At the rMS-RPBEl level, orthorhombic Zr4IrCu [No. 65] shows a formation energy of -0.41 eV atom⁻¹. At the PET-OMat-S (machine-learned potential) level, trigonal HfPt2Se3Te3 [No. 156] (remark: doubtful: it includes the strain energy of another functional's geometry) shows a formation energy of -0.52 eV atom⁻¹. According to r2SCAN+rVV10, rhombohedral LuSc3O6 [No. 146] has a formation energy of -3.89 eV atom⁻¹. At the DFT-LDA level, tetragonal Rb2Na2SeTe [No. 99] shows a formation energy of -1.15 eV atom⁻¹. At the DFT (PBEsol) level, hexagonal NiSi (nickel monosilicide) [No. 194] shows a formation energy of -0.04 eV atom⁻¹. Experimentally, NiSi (Pnma) has a formation enthalpy of -89.6 kJ/mol (298 K). At the hybrid DFT (HSE06) level, In3Al4As7 [R3m] (remark: doubtful: it includes the strain energy of another functional's geometry) shows a formation energy of -0.50 eV atom⁻¹. At the DFT (PBEsol) level, CaGaPO [P3m1] shows a formation energy of -1.67 eV atom⁻¹. According to mBEEF, tetragonal LuSbSe [No. 139] has a formation energy of -1.22 eV atom⁻¹. According to DFT (PBEsol), tetragonal NaInCl4 (sodium tetrachloroindate) [No. 82] has a formation energy of -1.33 eV atom⁻¹. At the DFT (PBEsol) level, monoclinic Li2NaInI4 [No. 10] shows a formation energy of -1.16 eV atom⁻¹. According to vdW-DF3-opt1, Zr2MoAg [P4/mmm] (remark: doubtful: it includes the strain energy of another functional's geometry) has a formation energy of -0.12 eV atom⁻¹. According to DFT-LDA, tetragonal TaAgZn2 [No. 99] has a formation energy of 0.02 eV atom⁻¹. According to hybrid DFT (HSE06), trigonal Ta2V3CN4 [No. 156] has a formation energy of -1.03 eV atom⁻¹. At the TM level, cubic BaSrNb2O6 [No. 225] shows a formation energy of -2.98 eV atom⁻¹. At the PET-OMAD-S (machine-learned potential) level, In6Se3S [Pm] shows a formation energy of -0.37 eV atom⁻¹. At the AM05 level, tetragonal Hf2FeCoAl8 [No. 139] shows a formation energy of -0.33 eV atom⁻¹. According to PET-OMat-S (machine-learned potential), rhombohedral ZrTiFeAl3 [No. 160] has a formation energy of -0.42 eV atom⁻¹. At the optB86b-vdW level, tetragonal Sc4CS3 [No. 139] shows a formation energy of -1.77 eV atom⁻¹. At the DFT (r2SCAN) level, triclinic Ba3Sc2ZrS5O4 [No. 1] shows a formation energy of -2.69 eV atom⁻¹. At the hybrid DFT (HSE06) level, Ti3Au [Cmcm] shows a formation energy of -0.24 eV atom⁻¹. According to PET-MAD-S 1.6 (machine-learned potential), rhombohedral La2Zr3Zn2 [No. 160] has a formation energy of -0.10 eV atom⁻¹. At the SG4 level, tetragonal Pt4Se3S [No. 121] shows a formation energy of -0.25 eV atom⁻¹. According to r2SCAN+D4, monoclinic Rb4HCl2Br [No. 10] has a formation energy of -1.71 eV atom⁻¹. At the hybrid DFT (HSE06) level, monoclinic AcCuF6 [No. 12] shows a formation energy of -2.95 eV atom⁻¹. At the vdW-DF-cx level, Hf2N2O [C2/m] (remark: doubtful: it includes the strain energy of another functional's geometry) shows a formation energy of -2.36 eV atom⁻¹. At the SOGGA level, AlCo2Ga [Fm-3m] shows a formation energy of -0.50 eV atom⁻¹. According to LAK, trigonal HfZr2GeC4 [No. 156] (remark: doubtful: it includes the strain energy of another functional's geometry) has a formation energy of -0.15 eV atom⁻¹. At the DFT-LDA level, NaGaH [R-3m] (remark: doubtful: it includes the strain energy of another functional's geometry) shows a formation energy of -0.20 eV atom⁻¹. At the MACE-MPA-0 (machine-learned potential) level, Mo2Pt3Ag3 [Amm2] shows a formation energy of 0.19 eV atom⁻¹. At the PET-OMat-S (machine-learned potential) level, BeHg3SeTe3 [R3m] shows a formation energy of -0.16 eV atom⁻¹. According to optB88-vdW, monoclinic Li2Ga2STe3 [No. 5] (remark: doubtful: it includes the strain energy of another functional's geometry) has a formation energy of -0.76 eV atom⁻¹. At the hybrid DFT (HSE06) level, monoclinic Hg3In3AsP2Se3 [No. 8] shows a formation energy of -0.34 eV atom⁻¹.